Calculated properties

[r2SCAN meta-GGA] Na3BaCa2P2Sb in Amm2: formation energy = -0.94 eV/atom
[LAK] LaLu4AgS8 in No. 160 (remark: doubtful: it includes the strain energy of another functional's geometry): formation energy = -2.12 eV/atom
[RPA@r²SCAN] AuCu2Zn in No. 119: formation energy = -0.16 eV/atom
[PET-OMat-S+D3(BJ) (machine-learned potential)] LiTaOsPb in No. 216: formation energy = -0.02 eV/atom
[optB88-vdW] Mg2Hf2Ti in No. 139 (remark: doubtful: it includes the strain energy of another functional's geometry): formation energy = 0.02 eV/atom
[HSE06 hybrid DFT] NbC in No. 63: formation energy = -0.31 eV/atom [experiment: NbC (Fm-3m): formation enthalpy -138.9 kJ/mol (298 K)]
[r²SCAN+SOC] Pb2CGe in No. 115 (remark: doubtful: it includes the strain energy of another functional's geometry): formation energy = 0.96 eV/atom
[r²SCAN+SOC] Ag3AuInSn in No. 156 (remark: doubtful: it includes the strain energy of another functional's geometry): formation energy = 0.06 eV/atom
[RPA@r²SCAN] V2RhC in R-3m: formation energy = -0.49 eV/atom
[HSE06 hybrid DFT] Ti2NbSn in No. 225 (remark: doubtful: it includes the strain energy of another functional's geometry): formation energy = -0.30 eV/atom
[r²SCAN+rVV10] BaPt2In in R-3m: formation energy = -0.75 eV/atom
[DFT (PBEsol)] wurtzite-kesterite Ag2ZnSnS4: formation energy = -0.40 eV/atom
[PET-OMat-S (machine-learned potential)] Nb4AlGeC2 in No. 187: formation energy = -0.55 eV/atom
[PET-OMat-S (machine-learned potential)] MgTaN2 in No. 141: formation energy = -1.15 eV/atom
[HSE06 hybrid DFT] GaAl2BN4 in P3m1: formation energy = -0.93 eV/atom
[PET-OMAD-S (machine-learned potential)] Y3AgZn2 in P-3m1: formation energy = -0.35 eV/atom
[DFT-LDA] InAu2Sb in No. 6 (remark: doubtful: it includes the strain energy of another functional's geometry): formation energy = -0.14 eV/atom
[r²SCAN+D3(BJ)] Y3AgGa2 in No. 123: formation energy = -0.57 eV/atom
[HSE06 hybrid DFT] BaAu3In in No. 107: formation energy = -0.51 eV/atom
[r²SCAN+D3(BJ)+SOC] Nb6WPt in I4/mmm: formation energy = -0.17 eV/atom
[HSE06 hybrid DFT] Sr2BiNbO6 in No. 12: formation energy = -2.49 eV/atom
[BEEF-vdW] B5N3As2 in No. 38 (remark: doubtful: it includes the strain energy of another functional's geometry): formation energy = -0.23 eV/atom
[SevenNet-l3i5 (machine-learned potential)] NaMgCuF6 in No. 149: formation energy = -2.46 eV/atom
[TPSS] KLiTe in P4/nmm: formation energy = -1.14 eV/atom
[DFT (PBEsol)] Na2TlPO4 in I-42m: formation energy = -1.98 eV/atom
[r²SCAN+rVV10] RbVOBr3Cl in No. 1: formation energy = -1.75 eV/atom
[DFT (PBEsol)] In2SnBr2I2 in No. 12: formation energy = -0.70 eV/atom
[DFT-LDA] GaAl3As4 in P2/m (remark: doubtful: it includes the strain energy of another functional's geometry): formation energy = -0.20 eV/atom
[HSE06 hybrid DFT] PtAl3 in No. 63: formation energy = -0.62 eV/atom
[rev-vdW-DF2] WS3 in No. 130: formation energy = -0.45 eV/atom
[r2SCAN meta-GGA] CaPtSi3 in No. 107: formation energy = -0.68 eV/atom
[PET-OMat-S (machine-learned potential)] Ga2Al2BP5 in No. 160: formation energy = -0.34 eV/atom